DFT results

bare ruthenium(0001), reaction Hf(OtBu)4 → C16H35HfO4* + H* (by C-H scission; Hf(OtBu)4 = tetrakis(tert-butoxo)hafnium) at a full inhibitor layer of (dimethylamino)trimethylsilane (bound by SiMe3(NMe2) → SiC5H14N* + ½ H2; 1.9 per nm²), less one molecule per cell,, surface cell area 1.57 nm²; r2SCAN+rVV10 (remark: an unconfirmed saddle; the inhibitors move aside, over an unknown barrier); partial charge of the reacting Ru atom at the transition state from Bader analysis: 0.07 e; partial charge of the reacting C atom at the transition state from Bader analysis: -0.18 e; partial charge of the reacting H atom at the transition state from Bader analysis: -0.05 e
polar Pca2₁ phase of HfO2 with 6.25 cat.% Y and compensating vacancies on 1.56% of O sites, (001) film, +1% biaxial strain, Hf30Y2O63 SQS cell, single domain, axis 1 = long axis, axis 3 ∥ P (fluorite reference); r²SCAN (remark: not checked against measurements); elastic stiffness constant C11: 305 GPa; elastic stiffness constant C22: 383 GPa; elastic stiffness constant C33: 376 GPa; elastic stiffness constant C23: 119 GPa; elastic stiffness constant C13: 88 GPa; elastic stiffness constant C12: 109 GPa
TiN(111) with a mixed O/OH termination (O:OH = 2:1) filling all sites of the next N layer, N atom (in N2, which has no bond to the surface; bonded to N; accepting an H bond from O; one of 2 alike) of reacted N2O (split into N2 (with no bond to the surface) and O (on Ti)), 1.08 nm⁻² coverage; r2SCAN ΔSCF on r2SCAN+rVV10 geometries (remark: its lab check passed, but had no case like this; an idealized termination; other products may be lower; a charge-transfer final state, so the main line may lie higher); N 1s binding energy (referenced to the Fermi level, calibrated to one measured line): 400.76 eV; ΔEB(N 1s) relative to the substrate line: 3.54 eV; final-state (screening) contribution to the N 1s binding energy shift from the substrate line: 1.19 eV
polar Pca2₁ phase of Hf0.5Zr0.5O2 with 6.25 cat.% Sc and compensating vacancies on 1.56% of O sites, εxx = εyy = -1% referred to the polar phase's (111) plane, this phase's own lowest-energy orientation, one SQS realization, Hf15Zr15Sc2O63; LDA (remark: not checked against measurements); ΔE vs. polar Pca21 film: -0.6 meV per formula unit
amorphous SiO2 with a surface Si-CH3 density of 4.1 nm⁻², etch step (*O)3Si(CH3) + HF(g) + HF(g) → (*O)2SiF(CH3) + *OH + HF(g) (HF breaking the Si-O back bond, with a second HF as the proton's relay), Si site with initial Si-O bond lengths of 1.62, 1.64 and 1.67 Å and Si-C of 1.85 Å, cleavage of the 1.62 Å bond, 1.45 nm² surface cell; HSE06-D3(BJ)//r2SCAN+rVV10 with a ωB97M-V cluster correction (remark: not checked against measurements; may include the release of crowding strain; one patch of a glass that a learned potential made; one site of one small amorphous model); ΔE (separated reactants → separated products): -0.11 eV; energy change on forming the adsorbed products from the separated reactants: -0.45 eV
anatase TiO2(001) hydroxylated to 4.7 terminal OH groups/nm², C atom (in C9H21O6Ti; bonded to H, O and 2 C; one of 2 alike) of the adsorbed product of the step O-Ti(OiPr)3* + O3 → O-Ti(OiPr)2(OCMe2-OOOH)* (earlier: Ti(OiPr)4 binds at O-H and loses OiPr as iPrOH), 0.78 nm⁻² coverage; HSE06 ΔSCF on r2SCAN+rVV10 geometries (remark: its lab check passed, but had no case like this; the real surface's full reconstruction is left out; the product may have lower forms); C 1s core-electron binding energy (CEBE) from the adsorbate-free substrate's vacuum level on a scale anchored to one measured line: 291.35 eV
Ti-substituted Pca2₁ ZrO2, 18.8% of cation sites, cell relaxed to zero stress, single Zr26Ti6O64 SQS, all units switched together through Pbcm, oxygen penetrating the cation planes; GGA-PBEsol (remark: not checked against measurements); polarization reversal barrier: 91.3 meV per formula unit; energy difference between the reversed and initial states at fixed dopant positions: -1.5 meV per formula unit; Ps along c (ΔP/2): 70.6 μC/cm2
copper (Fm-3m, #225), isolated 3.93 nm thick (100) slab, 22 ML, T = 300 K, I ∥ [011]; PBEsol on rescaled r2SCAN geometries (remark: not checked against measurements); ballistic conductance normalised to width: 59.7 G₀/nm; Sharvin conductance per unit area: 1.18 ×10¹⁵ S/m²; (G_bal/A)/(G_bal/A)_bulk: 0.997; (σ/τ)/(σ/τ)_bulk at equal constant τ: 0.958
antipolar orthorhombic (Pbca) ZrO2 co-doped with 12.5 cat.% Y and 12.5 cat.% Nb, unstressed, disorder represented by a single Zr24Y4Nb4O64 quasirandom cell; r2SCAN+rVV10; volume/cation: 33.86 Å^3
hydroxylated α-Al2O3(0001) slab bearing 15.3 bridging OH per square nanometer of surface, cell's unreacted O-H bonds (17, held in place) around the step O-H* + SiMe2(NMe2)2 → O-SiMe2(NMe2)* + HNMe2, 1.4 nm² surface cell; PBEsol Born charges (remark: not checked against measurements; the product may have lower forms; rough, from few k-points); total integrated IR intensity of their stretching bands after the step (out-of-plane polarization): 69 km/mol
the reactant complex of the gas-phase reaction Ru(cyclo[CHCHCHCHN])(EtCp) + Si(OH)(NH2)3 → Ru(cyclo[CHCHCHCHN])(OSi(NH2)3) + EtCpH, singlet; second reactant: a molecular model of a silanol on nitride; surface modeled: silicon nitride; EtCpH: 1-ethylcyclopentadiene; ωB97X-D3(BJ); Ru-C internuclear distance for the bond broken in going from reactants to products: 2.15 angstrom; Mayer bond order of the Ru–C bond broken in the reaction: 2.55; H-O internuclear distance for the bond broken in going from reactants to products: 0.98 angstrom; Mayer bond order of the H–O bond broken in the reaction: 0.89; r_Ru–O (bond formed during the reaction): 3.77 angstrom; Mayer bond order of the new Ru–O bond made by the reaction: 0.00
electron-attachment-induced NH3 loss from gas-phase W(CO)3(NH3) giving W(CO)3⁻; B2GP-PLYP-D3(BJ)//ωB97X-D3(BJ) (remark: not checked against measurements); thermochemical threshold at 0 K: -0.16 eV
third intermediate in the aqueous cleavage of the Si-N bond of Si(NH2)2F-NHSiH3 (a cluster model of silicon nitride) by HF2⁻, 2 further explicit waters, etchant at 1 mol/L, associative path; at this point: adduct; ωB97M-V/SMD//B3LYP-D4; Wiberg bond order between the central Si and the leaving N: 0.59; intrinsic atomic orbital partial charge on the central silicon atom: 1.85 e; IAO charge on the leaving N: -1.17 e
S at the coincidence interface of Cu(111) with β-Si3N4(0001), one solute atom per 0.50 nm², matched at 9:1 surface cells, rotated by 0°, Si3N4 strained by -0.3% and -0.3%; RPBE (remark: the same calculation in r2SCAN missed its lab check; an idealized interface, with no sites tried inside the Si3N4; the conductor would break within itself first; the fracture surfaces are metastable); Rice-Wang change in cleavage work per impurity atom (negative when embrittling), impurity left on the Cu side of the cleaved interface: -1.36 eV
decomposition of adsorbed Al(acac)(CH3)2 to adsorbed Al(CH3)2 and an adsorbed acetylacetonate ligand on the Al/Ir-terminated (110) surface of IrAl, acac: acetylacetonate; RPBE//rev-vdW-DF2 (remark: a bond is so stretched that an adsorbate may be little more than its pieces; the saddle has no imaginary mode on a rigid slab; the barrier may be far too high, as the path may not begin at the reactant's lowest pose; DFT didn't follow the whole path; the reactant is unbound in this method, so this means little); intrinsic activation energy of the surface step, from the adsorbed reactant: 1.20 eV
dissociation of gaseous IrO2(OH) into IrO2 and OH; CCSD(T)//ωB97X-D3(BJ) (remark: not checked against measurements; some of this molecule's thresholds have a large triples correction); bond dissociation energy at 0 K: 3.57 eV